Within r2SCAN meta-GGA, Al7Fe5Y (space group Imm2, No. 44) is found to have an Y 4d PDOS per atom integrated over occupied states of 2.4, a centroid of the occupied Y 4d PDOS (E_F = 0) of -2.44 eV, a Fe 3d PDOS per atom integrated over occupied states of 6.8, a centroid of the occupied Fe 3d PDOS (E_F = 0) of -2.42 eV, an Al 3p PDOS per atom integrated over occupied states of 2.3 and a centroid of the occupied Al 3p PDOS (E_F = 0) of -3.63 eV.

SbAtBr2 (space group C2/m, No. 12) was studied in r2SCAN+rVV10, where its hole effective mass along a direction 11° from [101] equals 0.57 mₑ, its hole effective mass along [010] equals 0.66 mₑ and its hole effective mass along a direction 10° from [10−1] equals 2.1 mₑ.

MnBiLi3O6 (space group C2, No. 5) was studied in r2SCAN+U, where its average Bader volume of Li equals 3.2 Å^3, its average Bader volume of Bi equals 12.7 Å^3, its average Bader volume of Mn equals 6.7 Å^3 and its average Bader volume of O equals 14.9 Å^3.

Within r2SCAN meta-GGA, Sc8As3P3S (space group R-3m) is found to have a shear elastic modulus of 63.1 GPa, a Young's modulus of 154 GPa, a lateral contraction ratio ν of 0.22, a ρ of 3.88 g/cm^3, a bulk modulus of 91.7 GPa and a universal elastic anisotropy (A_U) of 0.42.

Within r2SCAN+rVV10 shifted to the HSE06 gap, magnesium selenide (MgSe) (space group P4_2/mnm, No. 136) is found to have a lowest photon energy with direct absorption coefficient α_dir ≥ 1 μm⁻¹ of 3.75 eV, a computed energy difference ΔE (absorption onset minus band gap) of 0.11 eV, a lowest photon energy with direct absorption coefficient α_dir ≥ 10 μm⁻¹ of 4.92 eV, an α_direct at λ = 589 nm of 0.00 per μm and an ideal solar conversion efficiency of a 0.5 micron thick PV cell without phonon-assisted absorption of 0.4 %.

Cd2Eu2As3 (space group C2/m, No. 12) was studied in r2SCAN+rVV10 (remark: metallic, and in good metals electrons carry most of the heat), where its bulk modulus divided by modulus of rigidity equals 1.67, its longitudinal acoustic velocity equals 3.70 km s⁻¹, its v_t equals 2.14 km s⁻¹, its mean sound velocity v_m equals 2.37 km s⁻¹, its T_D equals 242 K and its theoretical minimum κ_L equals 0.52 W/(m·K).

Within r2SCAN+rVV10, C7H14Br2O3 (space group Pmn21) is found to have a cell volume per atom of 10 Å³ per atom.

Within r2SCAN+rVV10, UCe2CsS8 (space group P-1, No. 2) is found to have a NN S–S separation of 2.07 angstrom, a nearest-neighbour bond length d(U–S) of 2.56 angstrom, a nearest-neighbour bond length d(Ce–S) of 2.67 angstrom and a nearest-neighbour bond length d(Cs–S) of 3.50 angstrom.